Simulation summary

DFT-r2SCAN predicts that the (112) surface plane of ScPt5Si [P4/mmm] has a surface energy of 1.89 J/m2.
r²SCAN+rVV10 gives the (301) surface of AgCdGaTe3 [C2221] a surface energy of 0.43 J/m2.
r²SCAN+rVV10 gives the (041) surface plane of Ag8In7TcTe8Se8 [C2] a surface energy of 0.45 J/m2.
DFT-r2SCAN gives the (130) surface plane of Zr6O [P2221] a surface energy of 1.88 J/m2.